DFT results

Q: What does SOGGA give for LaRhGa [P4/nmm]?
A: The electronic DOS in a window of about ±0.4 eV centered on the Fermi energy is 0.717 states/eV per atom.

Task: estimate the hybrid DFT (HSE06) result for the (010) surface of Y$_{3}$Au$_{2}$Zn$_{3}$ [Cmcm] (10.3 Å film) (remark: doubtful: it includes the strain energy of another functional's geometry).
Answer: surface energy γ 1.0 J/m^2

Task: estimate the DFT (PBEsol) result for CrFe$_{2}$Rh$_{3}$ [Cmmm] (remark: doubtful; without LO-TO splitting).
Answer: highest optical phonon frequency at Γ 283 1/cm

Task: estimate the DFT (r2SCAN) result for the (100) surface of LaPt2B2C [I4/mmm] (7.7 Å film).
Answer: electronic DOS in a window of about ±0.2 eV centered on the Fermi energy 0.427 states/eV per atom

Task: estimate the r2SCAN+rVV10 result for the (100) surface of MnFe$_{2}$Ni$_{3}$ [C2/m] (11.1 Å film).
Answer: electronic DOS in a window of about ±0.2 eV centered on the Fermi energy 0.852 states/eV per atom, spin polarization around the Fermi energy -65.19 % and max. atomic spin moment m$_{s}$ 3.691 μ_B

Task: estimate the r2SCAN+rVV10 result for an ultrathin sheet of ScGeBiTe$_{4}$ [R3m] (1 layer) (remark: doubtful).
Answer: ionization potential (IP) 6.0 eV

Task: estimate the BEEF-vdW result for Zr2TaNbSe4Te4 [C2/m] (remark: doubtful: it includes the strain energy of another functional's geometry).
Answer: formation energy per atom -0.8 eV/atom

Q: What does rev-vdW-DF2 give for W$_{3}$AgRh$_{8}$ [P$\bar{1}$] (middle pair) (remark: doubtful: it includes the strain energy of another functional's geometry)?
A: The pair interaction energy (negative = attractive) is -0.094 eV.

Q: What does HISS give for ScRuC2 [P4/nmm]?
A: The electronic DOS in a window of about ±0.4 eV centered on the Fermi energy is 0.347 states/eV per atom.

Q: What does SevenNet-0 (machine-learned potential) give for FeIr$_{2}$Co$_{4}$ [Amm2]?
A: The G$_{H}$ is 61.92 GPa, the E$_{Hill}$ is 170.1 GPa, the highest zone-center phonon frequency of the computed cell is 262.6 1/cm, the mixing enthalpy with respect to I4/mmm Ir$_{3}$Co$_{4}$ and I4/mmm Fe$_{3}$Co$_{4}$ is -46.20 meV atom⁻¹, the polycrystalline Poisson's ratio ν (Hill average) is 0.374 and the v$_{L}$ (polycrystal) is 4.808 km s⁻¹.

Task: estimate the DFT (r2SCAN) result for Ca substituting for Mg (4-fold site) in Mg9Si5 [P63/m] (1 in 18).
Answer: doped-site bond distance d$_{avg}$, averaged over the 4 nearest neighbours 2.890 Å and volume change per atom 2.954 %

Task: estimate the rVV10 result for a sheet of Al2Te5 [C2/m] (2 layers).
Answer: ionization potential (IP) 5.0 eV

Q: What does DFT (PBEsol) give for Nb4InB2P [P-6m2]?
A: The volume is 15 Å3/atom.

Q: What does DFT (PBEsol) give for Mo-site K (KMo) (site 2 of 2) in δ-molybdenum mononitride [P6$_{3}$mc] (1 in 16) (remark: doubtful: the cells may differ in a second way, such as a distortion that only some of them made, so their differences needn't come from the stated change)?
A: The electronic DOS in a window of about ±0.4 eV centered on the Fermi energy is 0.431 states/eV per atom.

Task: estimate the PET-OMAD-S (machine-learned potential) result for the (110) surface of V$_{9}$Ir [C2/m] (7.9 Å film).
Answer: surface energy γ 2.9 J/m^2

Q: What does rVV10 give for a neutral I vacancy (VI) (next to 1 Mn and 2 Pb) in PbMn$_{2}$I$_{6}$ [C2/m] (36-atom cell, from the pure elements)?
A: The formation energy is 2.5 eV.

Q: What does evGW0@r2SCAN give for Mn substituting for Si (6-fold site) in BaSi4O9 [P-6c2] (1 in 8)?
A: The calculated largest energy gap near the Fermi level is 6.271 eV and the calculated E$_{LUMO}$ − E$_{HOMO}$ is 6.271 eV.

Q: What does vdW-DF2 give for ScAgCuIn [F$\bar{4}$3m]?
A: The electronic DOS in a window of about ±0.4 eV centered on the Fermi energy is 0.397 states/eV per atom.

Task: estimate the DFT (PBEsol) result for the (110) surface of Ta$_{4}$WMn$_{5}$ [P4/mmm] (8.5 Å film).
Answer: surface energy γ 3.1 J/m^2

Task: estimate the HSEsol result for a neutral W vacancy (VW) (site 1 of 2) in W$_{2}$Ru$_{3}$Ir$_{3}$ [Pm] (32-atom cell).
Answer: electronic DOS in a window of about ±0.4 eV centered on the Fermi energy 0.533 states/eV per atom

Task: estimate the hybrid DFT (HSE06) result for HfTi2Ir2PdZnIn2 [Amm2].
Answer: calculated E$_{g}$ 0.0 eV

Task: estimate the SevenNet-0 (machine-learned potential) result for Te-site Sb (SbTe) (site 4 of 4) in ordered Cd$_{0.375}$Zn$_{0.625}$S$_{0.5}$Te$_{0.5}$ [P3m1] (1 in 12).
Answer: substitutional energy 0.9 eV

Task: estimate the DFT (r2SCAN) result for ordered Ga$_{0.2}$Al$_{0.8}$As$_{0.2}$Sb$_{0.8}$ [Imm2].
Answer: volume 28 Å3/atom

Q: What does rev-vdW-DF2 give for Ge2Bi3SbTe8 [Cm]?
A: The mixing enthalpy with respect to R3m GeSb$_{2}$Te$_{4}$ and R3m GeBi$_{2}$Te$_{4}$ is 0.749 meV atom⁻¹.

Task: estimate the DFT (r2SCAN) result for NbTa6W2 [Immm].
Answer: volume 18 Å3/atom

Task: estimate the hybrid DFT (HSE06) result for Sb-site Bi (BiSb) (site 2 of 2) in CaSb [P$\bar{6}$2m] (1 in 18).
Answer: calculated E$_{LUMO}$ − E$_{HOMO}$ 0.000 eV

Q: What does vdW-DF-C09 give for the (001) surface of Cs$_{2}$VF$_{4}$ [I4/mmm] (21.9 Å film) (remark: not the ground state)?
A: The max. atomic spin moment m$_{s}$ is 2.705 μ_B.

Q: What does GW (G0W0@HSE06) give for a neutral N vacancy (VN) in K$_{3}$H$_{2}$GeNO$_{3}$ [P$\bar{1}$] (40-atom cell)?
A: The calculated largest energy gap near the Fermi level is 3.672 eV and the calculated E$_{LUMO}$ − E$_{HOMO}$ is 1.850 eV.

Task: estimate the r2SCAN+SOC result for a neutral Ca vacancy in Ca2PdZn3Al4 [P-4m2] (30-atom cell, from the pure elements) (remark: doubtful: it includes the strain energy of another functional's geometry).
Answer: formation energy 3.3 eV

Task: estimate the rev-vdW-DF2 result for the (110) surface of Ba$_{2}$MgAu [P4/mmm] (5.7 Å film).
Answer: electronic DOS in a window of about ±0.2 eV centered on the Fermi energy 1.043 states/eV per atom

Q: What does MACE-MPA-0 (machine-learned potential) give for Cu$_{2}$SiSe$_{3}$ [Cmc2$_{1}$]?
A: The volume is 21 Å3/atom.

Task: estimate the DFT (r2SCAN) result for the (110) surface of Ti8N3O2 [C2/m] (5.0 Å film).
Answer: WF 3.5 eV